Computed values

DFT (PBEsol) predicts that the neutral H interstitial in Cu₂Pt₃Ba (space group P6/mmm, No. 191) (36-atom cell, from the pure elements) has a formation enthalpy of 0.02 eV.
DFT-LDA predicts that a Sb-for-Si substitution (site 2 of 2) in Ni₂Pt₄GeSi₂ (space group Pm, No. 6) (1 in 8) has an average DOS within approximately ±0.4 eV of the Fermi level of 0.271 states/eV per atom.
r2SCAN meta-GGA gives Nb3VGa2C2 (space group P3m1) a V/N of 13.8 Å^3/atom.
HSE06 hybrid DFT gives a neutral missing Cu atom (next to 8 Al, 5 Cu and 1 Ni) in Al₈Cu₃Ni₃Ir₂ (space group P4mm, No. 99) (32-atom cell) an average DOS within approximately ±0.4 eV of the Fermi level of 0.272 states/eV per atom.
r2SCAN meta-GGA predicts that a Ge-for-Ga substitution in GaIrSc (space group Pnma, No. 62) (1 in 8) has a unit-cell parameter a of 6.378 Å, a lattice constant b of 4.273 Å, a unit cell dimension c of 7.458 Å, a ⟨d⟩ from the doped site to its 4 NNs of 2.514 Å and a ΔV_atom/V_atom of -0.110 %.
HSE06 hybrid DFT predicts that the neutral H interstitial in Ga₃InP₂As₂ (space group Pmm2, No. 25) (32-atom cell, from the pure elements) (remark: doubtful: it includes the strain energy of another functional's geometry) has a formation enthalpy of 2.13 eV.
HSE06 hybrid DFT predicts that Sn₂Pd₃Sc₂ (space group R3m, No. 160) has an average DOS within approximately ±0.4 eV of the Fermi level of 0.476 states/eV per atom.
r2SCAN meta-GGA gives BiAuPd₄Mg₂(112̄0) surface (space group R3̄m, No. 166) (11.3 Å film) a surface energy per unit area of 0.94 J m⁻².
HSE06 hybrid DFT gives a neutral Ga-on-Mg antisite defect (next to 8 Au) in GaAu₆Mg₅ (space group C2/m, No. 12) (24-atom cell, from the pure elements) (remark: doubtful: it includes the strain energy of another functional's geometry) a formation enthalpy of 1.02 eV.
HSE06 hybrid DFT predicts that a Se-for-O substitution (3-fold site) in MnNa₂TeO₆ (space group R3, No. 146) (1 in 24) has a substitutional energy of 3.34 eV.
HSE06 hybrid DFT predicts that In₇P₆As (space group Cm, No. 8) has a unit-cell parameter a of 18.27 Å, a lattice constant b of 4.195 Å, a unit cell dimension c of 10.27 Å and a β (conventional cell) of 112.0 deg.
PBEsol+SOC predicts that SnAuU(112̄0) surface (space group P6₃/mmc, No. 194) (5.0 Å film) (remark: doubtful: the cells may be in different spin or electronic states, so their differences needn't come from the stated change) has a magnetic moment of 0.96 μ_B/atom.
HSE06 hybrid DFT predicts that Ag₅Au₃(100) surface (space group I4̄m2, No. 119) (8.1 Å film) (remark: doubtful: it includes the strain energy of another functional's geometry) has a surface energy per unit area of 0.91 J m⁻².
r2SCAN meta-GGA gives a Sb-for-Sc substitution in Sc₂C (space group P3̄m1, No. 164) (1 in 18) an average DOS within approximately ±0.4 eV of the Fermi level of 0.692 states/eV per atom.
r2SCAN meta-GGA gives AlCuZr(101̄0) surface (space group P6̄2m, No. 189) (22.7 Å film) an E_vac − EF of 3.56 eV.
DFT (PBEsol) gives a neutral missing Rh atom in Pt₃RhZr₂Si₄ (space group P4̄m2, No. 115) (40-atom cell, from the pure elements) a formation enthalpy of 2.42 eV.